Crystal, Space group, Case, Theory, Remark, Result
In3Ga2AlAs6, P1, "S substituting for As (site 1 of 3), 1 in 18", r2SCAN meta-GGA, -, lattice parameter along the a axis 5.888 Å; length of lattice vector b 7.220 Å; lattice parameter c 8.361 Å; ⟨d⟩ from the doped site to its 4 NNs 2.578 Å; lattice volume change on a per-atom basis 0.533 %
aluminium oxychloride, -, "neutral chlorine vacancy (V(Cl)) in a sheet, 24-atom cell", HISS, doubtful, IP 6.76 eV
trigonal HfZrAsP, P-3m1, "neutral zirconium vacancy (V(Zr)), 32-atom cell, from the pure elements", r2SCAN meta-GGA, doubtful, ΔEf 3.92 eV
Hf2ZrW3N6, P3, -, LAK, -, D(E) averaged from about 0.4 eV below to about 0.4 eV above EF 0.145 states/eV per atom
V5Se2S2, C2/m, -, r2SCAN meta-GGA, -, lattice parameter along the a axis 12.71 Å; length of lattice vector b 3.245 Å; lattice parameter c 8.879 Å
tetragonal Pt5Ag, P4/mmm, "neutral platinum vacancy (V(Pt)) (site 1 of 3), 24-atom cell", HISS, -, D(E) averaged from about 0.4 eV below to about 0.4 eV above EF 0.622 states/eV per atom
monoclinic TiSn3S4Te4, C2/m, -, DFT-LDA, -, D(E) averaged from about 0.4 eV below to about 0.4 eV above EF 0.417 states/eV per atom
Sc2Au2Zn3, -, "(100) film, about 9 Å thick (on the ordered crystal's own axes)", r2SCAN meta-GGA, -, D(E) averaged from about 0.2 eV below to about 0.2 eV above EF 0.695 states/eV per atom
hexagonal Y3NiAl3Ge2 (10-10) surface, P-62m, 17.9 Å film, HSE12s, -, D(E) averaged from about 0.2 eV below to about 0.2 eV above EF 0.349 states/eV per atom
trigonal Ba3HfFe2O9, P-3m1, "neutral oxygen vacancy (V(O)) (next to 2 Fe), 30-atom cell", r2SCAN meta-GGA, -, average outward displacement of the defect's nearest neighbors 0.205 Å; largest host-atom relaxation distance 0.205 Å
Pd2F5, P-1, "Cl substituting for F (site 2 of 3), 1 in 20", DFT (PBEsol), -, lattice parameter along the a axis 5.079 Å; length of lattice vector b 5.952 Å; lattice parameter c 6.980 Å; ⟨d⟩ from the doped site to its 2 NNs 2.244 Å; lattice volume change on a per-atom basis 1.853 %
orthorhombic Ru2PtAl3, Cmmm, "zinc substitutional on aluminum (Zn(Al)) (14-fold site), 1 in 12", HSE06 hybrid DFT, -, substitution energy 1.98 eV
TaRhZn2, P4mm, "neutral Ta vacancy, 32-atom cell", MS1, -, D(E) averaged from about 0.4 eV below to about 0.4 eV above EF 0.468 states/eV per atom
monoclinic calcium selenite, P2_1/c, -, r2SCAN meta-GGA, -, calculated largest eigenvalue gap in the neighborhood of the Fermi level 4.820 eV; calculated highest occupied to lowest unoccupied eigenvalue gap 4.820 eV
monoclinic Ag2HgSiSe3Te, Cm, -, PET-OMAD-S (machine-learned potential), -, average volume per atom 26.3 Å³/atom
MgYCuP2, P3m1, "(11-20) surface, 4.0 Å film", HSE06 hybrid DFT, -, average nearest-neighbor distance 2.459 Å; slab thickness between the outermost nuclei 2.234 Å; closest atom–atom distance 2.340 Å
tetragonal La5GaAl2, I4/mcm, "neutral gallium vacancy (V(Ga)), 32-atom cell, from the pure elements", SOGGA, doubtful: it includes the strain energy of another functional's geometry, ΔEf 1.99 eV
LaScPd2Ga2, -, "(10-10) film, about 12 Å thick, with Al for the outermost Ga", HSE06 hybrid DFT, -, D(E) averaged from about 0.2 eV below to about 0.2 eV above EF 0.512 states/eV per atom
Ca2CoIn8, P4/mmm, "neutral In interstitial, 33-atom cell", DFT (PBEsol), -, D(E) averaged from about 0.4 eV below to about 0.4 eV above EF 0.488 states/eV per atom
monoclinic Mg2Hg8SeS7Te2, C2, -, DFT (PBEsol), -, average volume per atom 26.8 Å³/atom
Ga2Te5, I4/m, "Re substituting for Ga, 1 in 8", HSE06 hybrid DFT, -, substitution energy 3.61 eV
monoclinic SrCoTeO5, C2/c, -, HISS, -, calculated electronic band gap 3.89 eV
hexagonal RbAmCO5, P6_3/mmc, "neutral carbon vacancy (V(C)), 48-atom cell", HSE06 hybrid DFT, doubtful, D(E) averaged from about 0.4 eV below to about 0.4 eV above EF 0.091 states/eV per atom; spin polarization P close to the Fermi level 70.50 %
NbW2Mo4, Fmmm, "(110) surface, 6.4 Å film", PET-MAD-S 1.6 (machine-learned potential), -, γ_surf 3.29 J/m^2